DFT results

With ωB97M-V/C-PCM//B3LYP-D4, we obtain for the aqueous cleavage of the Si-O bond of Si(OH)3-OSO2OH (a cluster model of SiO2 in sulfuric acid) by HO2⁻ (keeping its O-O bond) (explicit solvation by 3 further H2O, 1 mol dm⁻³ etchant, by an associative mechanism) (remark: this method missed its lab check) a Gibbs energy of the reactant complex relative to the separated reactants (25 °C) of -134.5 kJ/mol, a Gibbs energy of the first transition state relative to the separated reactants (Si-O forms, 25 °C) of -95.3 kJ/mol, a Gibbs energy of the first intermediate relative to the separated reactants (adduct, 25 °C) of -98.2 kJ/mol, a Gibbs energy of the second transition state relative to the separated reactants (2 H transfers, 25 °C) of -88.6 kJ/mol, a Gibbs energy of the second intermediate relative to the separated reactants (adduct, 25 °C) of -87.6 kJ/mol and a Gibbs energy of the third transition state relative to the separated reactants (Si-O breaks, 25 °C) of -76.4 kJ/mol.
Calculations on the breaking of the Si-N bond by H<sub>2</sub>PO<sub>4</sub>⁻(aq) in SiN_x modeled as the cluster SiH(OH)<sub>2</sub>-NHSiH<sub>3</sub> (explicit solvation by 3 further H2O, 1 mol dm⁻³ etchant, by an associative mechanism) with PBE0-D3(BJ)/SMD//B3LYP-D4 (remark: this method missed its lab check) yield a Gibbs energy of the reactant complex relative to the separated reactants (25 °C) of -2.2 kJ/mol, a Gibbs energy of the first transition state relative to the separated reactants (Si-O forms, 25 °C) of 55.8 kJ/mol, a Gibbs energy of the intermediate relative to the separated reactants (adduct, 25 °C) of 5.1 kJ/mol and a Gibbs energy of the product complex relative to the separated reactants (25 °C) of -30.6 kJ/mol.